Calculations on B interstitial in an Ru(0001)/amorphous Al₂O₃/Ru(0001) stack (1.5 angstrom from the electrode's outer atomic plane at interface no. 1, 10.5×10¹³ per square centimetre) with GGA-PBEsol (remark: one site in one model; only its sign was checked against measurements) yield a shift of the electron barrier (positive if the effective work function rises) of 0.02 eV.